First-principles data

1. fluorine-terminated m-HfO₂(001) with a bridging F density of 7.6 nm⁻², surface Hf atom (bonded to 4 O and 2 F, and to F of the adsorbate; 1.1 Å below the adsorbate-free surface's top heavy atom; one of 2 alike) beside reacted hexafluorobutadiene (split into C4F5 (on Hf and O) and F (on Hf)), surface concentration Γ = 0.95 nm⁻²: r2SCAN ΔSCF on r2SCAN+rVV10 geometries (remark: its lab check passed, but had no case like this; one of several forms of this termination; the surface is metastable, as it has a lower form; other products may be lower; less sure for a transition metal in a compound) core-level Hf 4f7/2 binding-energy shift (relative to the substrate's own line) 0.15 eV, initial-state part of the Hf 4f7/2 shift (relative to the substrate's own line) -0.15 eV, final-state (screening) part of the Hf 4f7/2 shift (relative to the substrate's own line) 0.30 eV